Calculated properties

Formula & Space group & Case & Method & Result \\
\hline
Fe3Mn2Pt4Au3 & #10 & in the Fe3Mn2Pt4Ni3 lattice & GGA-PBEsol & mean nearest-neighbour distance 2.562 Å; ⟨d⟩ from the Au site to its 12 NNs 2.616 Å \\
ScBiH2ClI3 & #156 & in the YScH2ClI3 lattice & HSE06+D3 & mean nearest-neighbour distance 2.600 Å; ⟨d⟩ from the Bi site to its 3 NNs 2.207 Å \\
MnAuNiAl & Pmmm & on the lattice of MnRhNiAl & GGA-PBEsol & mean nearest-neighbour distance 2.529 Å; ⟨d⟩ from the Au site to its 14 NNs 2.715 Å \\
Be2Hf & #191 & uniaxial [11-20] strain of +2.25%, laterally clamped & r²SCAN & mean nearest-neighbour distance 2.352 Å; distance from beryllium to the closest atom in its first coordination shell 2.180 Å; largest Be–ligand distance in the first coordination shell 2.219 Å \\
Cd3SnS3Te & #38 & in the Pb3SnS3Te lattice & r²SCAN & mean nearest-neighbour distance 2.676 Å; ⟨d⟩ from the Cd site to its 6 NNs 3.095 Å \\
Zr4NbN4 & #87 & in the Ti4NbN4 lattice & r²SCAN & mean nearest-neighbour distance 2.115 Å; ⟨d⟩ from the Zr site to its 5 NNs 2.136 Å \\
Zn4SSe3 & #38 & uniaxial [010] strain of -1.5%, laterally clamped & r²SCAN & mean nearest-neighbour distance 2.381 Å; distance from sulfur to the closest atom in its first coordination shell 2.338 Å; largest S–ligand distance in the first coordination shell 2.370 Å \\
SrMg2Ta2O8 & #160 & in the SrMg2V2O8 lattice & HSE & mean nearest-neighbour distance 1.870 Å; ⟨d⟩ from the Ta site to its 4 NNs 1.826 Å \\
Mg3Hg4Se2Te5 & #160 & uniaxial [0001] strain of +1.6%, laterally clamped & HSE & mean nearest-neighbour distance 2.751 Å; distance from tellurium to the closest atom in its first coordination shell 2.789 Å; largest Te–ligand distance in the first coordination shell 2.862 Å \\
CoPd4Ga5 & #123 & in the CoPd4Al5 lattice & GGA-PBEsol & mean nearest-neighbour distance 2.585 Å; average first-shell bond length around the Ga site 2.685 Å \\
BaSrSe2O8 & #164 & in the BaSrS2O8 lattice & r²SCAN & mean nearest-neighbour distance 1.791 Å; ⟨d⟩ from the Se site to its 4 NNs 1.638 Å \\
Ag2CeN2 & #164 & biaxially strained by +2.4% in the (0001) plane, cell otherwise fixed & r²SCAN & mean nearest-neighbour distance 2.453 Å; distance from nitrogen to the closest atom in its first coordination shell 2.434 Å; largest N–ligand distance in the first coordination shell 2.481 Å \\
CaAuSb & #186 & biaxially strained by +2.4% in the (10-10) plane, cell otherwise fixed & r²SCAN & mean nearest-neighbour distance 2.905 Å; distance from gold to the closest atom in its first coordination shell 2.731 Å; largest Au–ligand distance in the first coordination shell 3.498 Å \\
Sc5GeTe4 & #87 & [100], [001] shear strain component = +1.5% & r²SCAN & mean nearest-neighbour distance 2.779 Å; distance from scandium to the closest atom in its first coordination shell 2.644 Å; largest Sc–ligand distance in the first coordination shell 3.130 Å \\
Sc2YAlN4 & #99 & in the Sc2InAlN4 lattice & HSE & mean nearest-neighbour distance 2.100 Å; ⟨d⟩ from the Y site to its 6 NNs 2.256 Å \\
TlLuTe2 & P63/mmc & on the lattice of CsLuTe2 & HSE & mean nearest-neighbour distance 3.266 Å; ⟨d⟩ from the Tl site to its 6 NNs 3.738 Å \\